Computed values

crystal	space group	functional	result
TaTi2SiC4	P3m1	DFT (PBEsol)	c33 291.6 GPa; c44 39.53 GPa; Voigt-Reuss-Hill Poisson ratio ν_VRH 0.356; polycrystalline longitudinal sound velocity 6.808 km s⁻¹; transverse sound velocity v_t of the polycrystalline aggregate 3.218 km s⁻¹; Debye temperature from elastic constants 464.5 K
ZrTa3Al2C2	P3m1, trigonal	DFT (PBEsol)	c33 314.9 GPa; c44 144.0 GPa; Voigt-Reuss-Hill Poisson ratio ν_VRH 0.228; polycrystalline longitudinal sound velocity 5.908 km s⁻¹; transverse sound velocity v_t of the polycrystalline aggregate 3.505 km s⁻¹; Debye temperature from elastic constants 471.6 K
Ti3AuZn2	P4mm, tetragonal	DFT (PBEsol)	c33 153.8 GPa; c44 96.48 GPa; unscreened plasma energy averaged over polarisation directions 2.369 eV; ab-plane unscreened plasma frequency 2.865 eV; unscreened plasma frequency along c 0.649 eV; product of resistivity and electron mean free path, averaged over directions 24.07 10⁻¹⁶ Ω m²
In4AlP2As3	R3m, rhombohedral	DFT (PBEsol)	c33 118.7 GPa; c44 27.13 GPa; Voigt-Reuss-Hill Poisson ratio ν_VRH 0.288; theoretical Vickers hardness (H_v, empirical model) 4.673 GPa; polycrystalline longitudinal sound velocity 4.584 km s⁻¹; transverse sound velocity v_t of the polycrystalline aggregate 2.501 km s⁻¹
Zr4NiRu	I422, tetragonal	DFT (PBEsol)	c33 151.1 GPa; c44 11.79 GPa; Voigt-Reuss-Hill Poisson ratio ν_VRH 0.430; polycrystalline longitudinal sound velocity 4.411 km s⁻¹; transverse sound velocity v_t of the polycrystalline aggregate 1.547 km s⁻¹; Debye temperature from elastic constants 197.8 K
ZrTi2SSe5	P3m1, trigonal	rVV10	c33 44.31 GPa; c44 12.27 GPa; Voigt-Reuss-Hill Poisson ratio ν_VRH 0.243
SrGaSb	P3m1, trigonal	DFT (PBEsol)	c33 47.05 GPa; c44 31.67 GPa; Voigt-Reuss-Hill Poisson ratio ν_VRH 0.286; polycrystalline longitudinal sound velocity 3.526 km s⁻¹; transverse sound velocity v_t of the polycrystalline aggregate 1.929 km s⁻¹; Debye temperature from elastic constants 209.9 K
Ba3Ta2O8	R-3m, rhombohedral	DFT (PBEsol)	c33 187.5 GPa; c44 19.87 GPa; Voigt-Reuss-Hill Poisson ratio ν_VRH 0.348; polycrystalline longitudinal sound velocity 4.022 km s⁻¹; transverse sound velocity v_t of the polycrystalline aggregate 1.944 km s⁻¹; Debye temperature from elastic constants 252.6 K